crystal & space group & system & method & remark & CBM effective mass [mₑ] \\
\hline
ordered W$_{0.5}$Mo$_{0.5}$SSe & Cm & free-standing 2D crystal, thickness 1 layer & LDA (VWN) & - & 0.43 \\
1T-HfS$_2$ & P-3m1 & free-standing 2D crystal, 3-layer slab & GLLB-SC & - & 0.49 \\
Ti$_4$PdPt$_3$SnSi$_3$ & R3m & - & rVV10 & - & 0.59 \\
HgZn7Se4S4 & Pm & - & PBE & - & 0.11 \\
Ga4Se3S & Cm & sheet, 4 layers & rVV10 & - & 0.13 \\
WSSe & R3m & sheet, 1 layer & WC & - & 0.37 \\
HfGeZrTiO$_8$ & P2 & - & PBEsol+U & doubtful & 1.13 \\
BiSbTe$_3$ & R3m & free-standing 2D crystal, thickness 1 layer & PBE+D3(BJ) & - & 0.10 \\
Sb2Te3 & R-3m & sheet, 2 layers & r2SCAN+D3(BJ) & - & 0.49 \\
ZrSn$_3$Se$_3$S$_5$ & P1 & - & LDA & doubtful: the gap is so narrow that the bands may be inverted & 0.50 \\
ordered GaSe$_{0.5}$S$_{0.5}$ & - & free-standing 2D crystal & GLLB-SC & - & 0.37 \\
Sc$_2$AlIn$_3$N$_6$ & Cm & - & PBE & - & 0.20 \\
BaPbTiSnO$_6$ & Imm2 & - & vdW-DF & doubtful & 1.43 \\
InScGaAlO$_6$ & R3 & - & PBEsol & - & 0.34 \\
CdMg2HgSTe3 & Pmm2 & - & PBE & - & 0.11 \\
Cs$_3$BiSbBr$_9$ & P3m1 & - & PBE & - & 0.44 \\
LaSi2NbO8 & I-4m2 & - & r2SCAN & doubtful & 5.81 \\
InGaSSe & P3m1 & sheet, 2 layers & LDA & - & 0.16 \\
ZrSn3S8 & C2/m & - & r2SCAN+D3(BJ) & - & 0.51 \\
Li3Ga2AlS5O & Cm & - & PBE+D3(BJ) & doubtful & 0.70 \\
B$_2$O$_3$ & R-3c & free-standing 2D crystal, 2-layer slab & rev-vdW-DF2 & - & 0.60 \\
AgAlSeS & I2$_1$2$_1$2$_1$ & - & LDA & - & 0.16 \\
orthorhombic Ti4N4Cl3Br & Fmm2 & - & r2SCAN+D3(BJ) & doubtful & 0.42 \\
Rb$_2$SBr$_3$I$_3$ & R3m & - & r2SCAN & doubtful & 0.28 \\
GeCSi$_4$ & C222$_1$ & - & LDA & doubtful: the gap is so narrow that the bands may be inverted & 0.27 \\
ordered Sc$_{0.6}$In$_{0.4}$N & I4/mmm & - & PBEsol & - & 0.28 \\
BaPbSSe & R3m & - & rSCAN & - & 0.27 \\
BiSb3Se2Te4 & Cm & sheet, 2 layers & PBE+D4 & - & 0.09 \\
HfGeO$_4$ & Ima2 & - & r2SCAN & - & 0.77 \\
In$_3$Al$_2$GaSe$_6$ & - & free-standing 2D crystal & PBEsol & - & 0.19 \\
CsRbCd2Br6 & Fm-3m & - & rSCAN & - & 0.17 \\
Ga$_3$Te$_2$S & C2/m & - & PBE+D3(BJ) & - & 0.26 \\